Simulation summary

chalcopyrite AgGaSe2 (I-42d)
functional: PBE+D3
incompressibility: 57 GPa
measured: bulk modulus 65 GPa (chalcopyrite)

Sr2SnZrO6 (Fm-3m)
functional: PBE
mean atomic volume: 14 Å³/atom

WMoSe6 (Amm2)
functional: rVV10
density of states N(E) averaged over approximately EF ± 0.2 eV: 0.512 states/eV per atom
Hill-averaged shear modulus GH: 20.75 GPa
E_VRH: 51.93 GPa

L10 AuNi
functional: MS2
net magnetic moment μ: 0.4 μB/atom

LaHg2 (P6/mmm)
functional: r2SCAN
lowest optical phonon frequency at Γ (imaginary shown as negative): 43.54 1/cm

GaNbC2 (R3m)
functional: PBE
remark: without LO-TO splitting
highest optical phonon frequency at Γ: 745 1/cm

CaCl2, 2D form, -1.5% uniaxial strain in its plane, at right angles to a shortest lattice vector
functional: PBEsol
ionisation energy: 8.2 eV

GeBiSbSe4, 2D form
functional: PBEsol
remark: doubtful
electron affinity (EA): 5.6 eV

BiSbSeTe2, 2D form, +0.5% biaxial strain in its plane
functional: PBEsol
remark: doubtful
electron affinity (EA): 4.3 eV

Cd2SSe (R3m), +3.6% shear strain between [11-20] and [0001]
functional: vdW-DF2
remark: doubtful: the gap is so narrow that the bands may be inverted
CBM effective mass: 0.04 m0

CdZn3O4 (C2/m)
functional: LDA
mean distance d_avg of the 6 nearest atoms from the Cd site: 2.266 angstrom

Li2BiSbO6 (P4/m), at 9 GPa
functional: PBE
computed bandgap energy: 0.3 eV